First-principles data

[LDA] Co4Cu3Pd in P-6m2 (remark: doubtful: it includes the strain energy of another functional's geometry): formation energy per atom = 0.16 eV per atom
[optB88-vdW] Sr4Mg5La in P4/mmm (remark: doubtful: it includes the strain energy of another functional's geometry): formation energy per atom = -0.09 eV per atom
[AM05] IrTi7 in Fm-3m (remark: doubtful: it includes the strain energy of another functional's geometry): formation energy per atom = -0.10 eV per atom
[HSE06+D3(BJ)] Mo2Se3Te in P-1, P-1 configuration, 46% heteroatomic pairs (remark: doubtful: it includes the strain energy of another functional's geometry): formation energy per atom = -0.49 eV per atom
[HSE06] AgCu2Al3In in Amm2: formation energy per atom = 0.03 eV per atom
[LDA] CuCo3Al2 in P4/mmm: formation energy per atom = -0.33 eV per atom
[MACE-MPA-0 (machine-learned potential)] ScCdGa in P-6m2: formation energy per atom = -0.38 eV per atom
[HSE06] FePdNi in I4mm: formation energy per atom = -0.21 eV per atom